a-GeSiTeSe (atomic ratio Ge:Si:Te:Se = 20:30:19:31)
functional: r2SCAN+rVV10
remark: a learned potential made the glass
vibrational specific heat (harmonic, T = 500 K): 0.335 J/g·K
vibrational specific heat (harmonic, T = 600 K): 0.339 J/g·K

amorphous Ge25S48Te27
functional: r2SCAN+rVV10
remark: a learned potential made the glass
vibrational specific heat (harmonic, T = 500 K): 0.354 J/g·K
vibrational specific heat (harmonic, T = 600 K): 0.358 J/g·K

amorphous Co57Fe28B15
functional: r²SCAN
remark: a learned potential made the glass
vibrational specific heat (harmonic, T = 500 K): 0.465 J/g·K
vibrational specific heat (harmonic, T = 600 K): 0.473 J/g·K

WNi amorphous alloy (atomic ratio W:Ni = 71:29)
functional: r²SCAN
remark: a learned potential made the glass; some cells are partly ordered
vibrational specific heat (harmonic, T = 100 K): 0.113 J/g·K
vibrational specific heat (harmonic, T = 150 K): 0.139 J/g·K
vibrational specific heat (harmonic, T = 200 K): 0.151 J/g·K
vibrational specific heat (harmonic, T = 250 K): 0.157 J/g·K
vibrational specific heat (harmonic, T = 300 K): 0.160 J/g·K
vibrational specific heat (harmonic, T = 400 K): 0.164 J/g·K

a-Al31.2Mg7.9La2.5O58.4
functional: r2SCAN+rVV10
remark: a learned potential made the glass
vibrational specific heat (harmonic, T = 100 K): 0.222 J/g·K
vibrational specific heat (harmonic, T = 150 K): 0.382 J/g·K
vibrational specific heat (harmonic, T = 200 K): 0.521 J/g·K
vibrational specific heat (harmonic, T = 250 K): 0.633 J/g·K
vibrational specific heat (harmonic, T = 300 K): 0.721 J/g·K
vibrational specific heat (harmonic, T = 400 K): 0.840 J/g·K

a-GeTeSe (atomic ratio Ge:Te:Se = 31:17:52)
functional: r2SCAN+rVV10
remark: a learned potential made the glass
vibrational specific heat (harmonic, T = 100 K): 0.203 J/g·K
vibrational specific heat (harmonic, T = 150 K): 0.242 J/g·K
vibrational specific heat (harmonic, T = 200 K): 0.261 J/g·K
vibrational specific heat (harmonic, T = 250 K): 0.271 J/g·K
vibrational specific heat (harmonic, T = 300 K): 0.277 J/g·K
vibrational specific heat (harmonic, T = 400 K): 0.284 J/g·K

amorphous Co62P25B13
functional: r²SCAN
remark: a learned potential made the glass
vibrational specific heat (harmonic, T = 100 K): 0.220 J/g·K
vibrational specific heat (harmonic, T = 150 K): 0.324 J/g·K
vibrational specific heat (harmonic, T = 200 K): 0.391 J/g·K
vibrational specific heat (harmonic, T = 250 K): 0.434 J/g·K
vibrational specific heat (harmonic, T = 300 K): 0.462 J/g·K
vibrational specific heat (harmonic, T = 400 K): 0.495 J/g·K

a-InSe (atomic ratio In:Se = 13:87)
functional: r2SCAN+rVV10
remark: a learned potential made the glass
vibrational specific heat (harmonic, T = 500 K): 0.294 J/g·K
vibrational specific heat (harmonic, T = 600 K): 0.295 J/g·K

a-Ta15.6Ti12.5Bi3.1O68.8
functional: r2SCAN+rVV10
remark: a learned potential made the glass
vibrational specific heat (harmonic, T = 100 K): 0.149 J/g·K
vibrational specific heat (harmonic, T = 150 K): 0.222 J/g·K
vibrational specific heat (harmonic, T = 200 K): 0.280 J/g·K
vibrational specific heat (harmonic, T = 250 K): 0.324 J/g·K
vibrational specific heat (harmonic, T = 300 K): 0.356 J/g·K
vibrational specific heat (harmonic, T = 400 K): 0.399 J/g·K

a-FeSi (atomic ratio Fe:Si = 55:45)
functional: r²SCAN
remark: a learned potential made the glass; some cells are partly ordered
vibrational specific heat (harmonic, T = 500 K): 0.547 J/g·K
vibrational specific heat (harmonic, T = 600 K): 0.556 J/g·K

amorphous Fe63B14Co13W10
functional: r²SCAN
remark: a learned potential made the glass
vibrational specific heat (harmonic, T = 100 K): 0.194 J/g·K
vibrational specific heat (harmonic, T = 150 K): 0.267 J/g·K
vibrational specific heat (harmonic, T = 200 K): 0.308 J/g·K
vibrational specific heat (harmonic, T = 250 K): 0.333 J/g·K
vibrational specific heat (harmonic, T = 300 K): 0.349 J/g·K
vibrational specific heat (harmonic, T = 400 K): 0.367 J/g·K

a-GeSbSeS (atomic ratio Ge:Sb:Se:S = 23:11:42:24)
functional: r2SCAN+rVV10
remark: a learned potential made the glass
vibrational specific heat (harmonic, T = 500 K): 0.342 J/g·K
vibrational specific heat (harmonic, T = 600 K): 0.345 J/g·K

a-SnGeSe (atomic ratio Sn:Ge:Se = 5:19:76)
functional: r2SCAN+rVV10
remark: a learned potential made the glass
vibrational specific heat (harmonic, T = 100 K): 0.215 J/g·K
vibrational specific heat (harmonic, T = 150 K): 0.257 J/g·K
vibrational specific heat (harmonic, T = 200 K): 0.278 J/g·K
vibrational specific heat (harmonic, T = 250 K): 0.289 J/g·K
vibrational specific heat (harmonic, T = 300 K): 0.296 J/g·K
vibrational specific heat (harmonic, T = 400 K): 0.303 J/g·K

NiTa amorphous alloy (atomic ratio Ni:Ta = 51:49)
functional: r²SCAN
remark: a learned potential made the glass
vibrational specific heat (harmonic, T = 500 K): 0.206 J/g·K
vibrational specific heat (harmonic, T = 600 K): 0.207 J/g·K

a-SbTeSe (atomic ratio Sb:Te:Se = 8:82:10)
functional: r2SCAN+rVV10
remark: a learned potential made the glass
vibrational specific heat (harmonic, T = 100 K): 0.174 J/g·K
vibrational specific heat (harmonic, T = 150 K): 0.189 J/g·K
vibrational specific heat (harmonic, T = 200 K): 0.195 J/g·K
vibrational specific heat (harmonic, T = 250 K): 0.198 J/g·K
vibrational specific heat (harmonic, T = 300 K): 0.200 J/g·K
vibrational specific heat (harmonic, T = 400 K): 0.202 J/g·K

amorphous As22Te66Se12
functional: r2SCAN+rVV10
remark: a learned potential made the glass
vibrational specific heat (harmonic, T = 100 K): 0.183 J/g·K
vibrational specific heat (harmonic, T = 150 K): 0.204 J/g·K
vibrational specific heat (harmonic, T = 200 K): 0.213 J/g·K
vibrational specific heat (harmonic, T = 250 K): 0.217 J/g·K
vibrational specific heat (harmonic, T = 300 K): 0.220 J/g·K
vibrational specific heat (harmonic, T = 400 K): 0.223 J/g·K

a-Al25.9Hf6.6La6.2O61.3
functional: r2SCAN+rVV10
remark: a learned potential made the glass
vibrational specific heat (harmonic, T = 100 K): 0.171 J/g·K
vibrational specific heat (harmonic, T = 150 K): 0.269 J/g·K
vibrational specific heat (harmonic, T = 200 K): 0.351 J/g·K
vibrational specific heat (harmonic, T = 250 K): 0.416 J/g·K
vibrational specific heat (harmonic, T = 300 K): 0.467 J/g·K
vibrational specific heat (harmonic, T = 400 K): 0.536 J/g·K

a-GeSbTeS (atomic ratio Ge:Sb:Te:S = 8:19:18:55)
functional: r2SCAN+rVV10
remark: a learned potential made the glass
vibrational specific heat (harmonic, T = 500 K): 0.348 J/g·K
vibrational specific heat (harmonic, T = 600 K): 0.351 J/g·K

amorphous N50Si50 at 3.029 g/cm³
functional: r2SCAN+rVV10
remark: a learned potential made the glass
vibrational specific heat (harmonic, T = 500 K): 0.941 J/g·K
vibrational specific heat (harmonic, T = 600 K): 1.00 J/g·K

a-C:H (95 at.% C and 5 at.% H, 3.254 g/cm3)
functional: r2SCAN+rVV10
remark: a learned potential made the glass; the glass is under strong stress
vibrational specific heat (harmonic, T = 100 K): 0.0418 J/g·K
vibrational specific heat (harmonic, T = 150 K): 0.133 J/g·K
vibrational specific heat (harmonic, T = 200 K): 0.270 J/g·K
vibrational specific heat (harmonic, T = 250 K): 0.433 J/g·K
vibrational specific heat (harmonic, T = 300 K): 0.606 J/g·K
vibrational specific heat (harmonic, T = 400 K): 0.931 J/g·K

a-Al20.9Y9.3Si6.6B1.9O61.3
functional: r2SCAN+rVV10
remark: a learned potential made the glass
vibrational specific heat (harmonic, T = 500 K): 0.809 J/g·K
vibrational specific heat (harmonic, T = 600 K): 0.850 J/g·K

a-B27.9Ca17.8Al2.4O29N22.8
functional: r2SCAN+rVV10
remark: a learned potential made the glass
vibrational specific heat (harmonic, T = 100 K): 0.320 J/g·K
vibrational specific heat (harmonic, T = 150 K): 0.482 J/g·K
vibrational specific heat (harmonic, T = 200 K): 0.611 J/g·K
vibrational specific heat (harmonic, T = 250 K): 0.716 J/g·K
vibrational specific heat (harmonic, T = 300 K): 0.805 J/g·K
vibrational specific heat (harmonic, T = 400 K): 0.940 J/g·K

a-Si27.4Ba16.1O27.7N28.8
functional: r2SCAN+rVV10
remark: a learned potential made the glass
vibrational specific heat (harmonic, T = 100 K): 0.188 J/g·K
vibrational specific heat (harmonic, T = 150 K): 0.267 J/g·K
vibrational specific heat (harmonic, T = 200 K): 0.334 J/g·K
vibrational specific heat (harmonic, T = 250 K): 0.388 J/g·K
vibrational specific heat (harmonic, T = 300 K): 0.433 J/g·K
vibrational specific heat (harmonic, T = 400 K): 0.499 J/g·K

a-Zn25.2Ga10.4Si7.8O56.5
functional: r2SCAN+rVV10
remark: a learned potential made the glass
vibrational specific heat (harmonic, T = 500 K): 0.625 J/g·K
vibrational specific heat (harmonic, T = 600 K): 0.648 J/g·K